With r2SCAN meta-GGA, we obtain for Ge_Al at the Σ3 (111)[1-10] STGB in CsCl-type RuAl (substitutional at the most open Al site, one solute per 0.62 nm²) (remark: not checked against measurements) a segregation energy from a substitutional site in bulk RuAl (negative if bound) of 0.48 eV.